Calculated properties

* gaseous GaCl2(iPr-amd), name: dichloro(N,N'-diisopropylacetamidinato)gallium: binary-encounter-Bethe (BEB) theory on Hartree-Fock orbitals with an ωB97M-V threshold (remark: not checked against measurements) total electron-impact ionization cross section at 10 eV 0.268 Å², total electron-impact ionization cross section at 12 eV 0.713 Å², total electron-impact ionization cross section at 15 eV 3.22 Å², total electron-impact ionization cross section at 20 eV 9.96 Å², total electron-impact ionization cross section at 30 eV 20.3 Å², total electron-impact ionization cross section at 50 eV 29.3 Å²